Simulation summary

[OFR2] LiHfNO [Pmmn, No. 59]: calculated Eg = 2.05 eV
[PET-OMat-S (machine-learned potential)] ordered Mg₁.₅Cd₀.₅Rh₂Ge [Cm, No. 8]: formation energy = -0.46 eV per atom
[PBEsol] Na2PdF6 [P-3m1]: formation energy = -1.99 eV per atom
[PBEsol] La₂Ag₃AuSi₄ [C222, No. 21], under 1.5 GPa pressure: mean density of states in a window of roughly ±0.2 eV centred on EF = 0.247 states/eV per atom
[PBE0] 2H-YCuO₂ [P6₃/mmc, No. 194], under 5 GPa pressure: calculated Eg = 4.87 eV; vs experimental value: YCuO2 (phase not stated) at ambient pressure: optical gap = 3.5 eV
[PBEsol] Y₄AgGa [P4/mmm, No. 123]: formation energy = -0.30 eV per atom
[BLYP] YAg₅ [F4̄3m, No. 216]: mean density of states in a window of roughly ±0.2 eV centred on EF = 0.636 states/eV per atom
[rigid-ion Morse (force field)] Mg3Zn2O5 [I4/mmm]: V/N = 9.3 Å³ per atom
[PBEsol] alpha-ThSi2-type LaGe₂, uniaxial strain ∥ [001]: +1% (remark: without LO-TO splitting): highest-frequency Γ mode without LO–TO splitting = 219 cm^-1
[LDA] HfTaMo4 [Cmmm], on the lattice of TiTaMo4: mean density of states in a window of roughly ±0.2 eV centred on EF = 0.502 states/eV per atom
[PBEsol] Al2B3N5 [Imm2], +2% biaxial strain in the (001) plane: lowest optical-branch frequency at the BZ center (negative for an imaginary mode) = 251.4 cm^-1, mean κ_lat (T = 300 K) = 77.64 W m-1 K-1, average lattice thermal conductivity of the isotopically pure crystal at room temperature = 80.09 W m-1 K-1
[HSE06] Y₃NiLi₂Al₃ [P6̄2m, No. 189], constrained to the Y₃NiZn₂Al₃ lattice: calculated Eg = 0.00 eV